* C in place of one Si atom in the top plane of the Si-terminated C49-TiSi2(021) surface, axes a < c < b: RPBE on rescaled rev-vdW-DF2 geometries (remark: the same calculation in rev-vdW-DF2 missed its lab check on pure metals; the real surface would probably be partly covered by its own adatoms) reaction energy for C substitution on the Si site, consuming CH4(g) and producing 2 H2(g) and Si(s) 2.39 eV, energy of segregation from the corresponding site 5.4 Å deep to this site (negative if favorable) -0.89 eV
* β-phase Si3N4(0001) covered by 6.0 OH and 6.0 NH per nm², Hf(NO3)4 adsorbed, 1.50 nm² cell: transition-state theory on ωB97M-V//r²SCAN+rVV10 (remark: not checked against measurements; includes a surface proton's move; the slab has a lower form) Arrhenius activation energy for molecular desorption (250 °C) 1.84 eV, log10(k_des/s⁻¹) for molecular desorption at 150 °C -2.7, log10(k_des/s⁻¹) for molecular desorption at 250 °C 1.5, log10(k_des/s⁻¹) for molecular desorption at 350 °C 4.3, log10(k_des/s⁻¹) for molecular desorption at 450 °C 6.3